Simulation summary

Formula; Case; Method; Remark; Result
F-terminated bixbyite In2O3(111) (10.1 F nm⁻²); "surface F atom (bonded to 3 In; 1.2 Å below the surface's top heavy atom; one of 4 alike)"; r²SCAN on r²SCAN+rVV10 geometries; one of several forms of this termination; "Bader charge on F in the ground state -0.76 e; Bader charge on core-ionised F, counting the hole's positive charge -0.04 e; range (max − min) of F 1s shifts over like atoms in the initial-state approximation 0.21 eV"
TiN(001)/amorphous HfO2/TiN(001) with an excess of 5.2 O atoms nm⁻²; "added F atom (bonded to 1 Ti at 1.92 Å and 1 Hf at 2.61 Å with an angle of 129°; 1.9 Å into the amorphous HfO2 from the electrode's outer plane) at F on O's site (1.9 Å into the amorphous HfO2 from the electrode's outer plane) in a stack"; DFT-r2SCAN; "one small model of the interface; the stack has a lower, rebuilt form"; "Bader charge on F in the ground state -0.75 e; on-site electron population difference, core-hole state minus ground state, in bands within ~1 eV of E_F 0.00"